Computed values

Formula; System; Functional; Remark; q(E_F = E_VBM), GaN [e]; Stable charge q at the GaN conduction-band edge Fermi level position [e]
N vacancy near the interface of Si3N4 on the polar faces of GaN; interface 1 (Si3N4 on Ga-polar GaN(0001)), 3.9 Å into the GaN; hybrid DFT (HSE06); "one site in one model; shallow levels aren't counted"; 3; -1